According to r2SCAN, Σ5 (210)[001] symmetric tilt grain boundary of Cu3Au-type Al3Sc with substitutional S on Al sites (with 0.89 solute atoms per square nanometre) has a minimum S–Al separation of 2.26 angstrom, a minimum S–Sc separation of 2.69 angstrom and an extra boundary-normal displacement of the grains compared with the clean boundary (positive = expansion) of -0.01 angstrom.